Task: estimate the PET-OMat-S (machine-learned potential) result for the (100) surface of NiSb2O6 (nickel antimonate) (space group P42/mnm, #136) (4.7 Å thick film).
Answer: surface energy 1.17 J m-2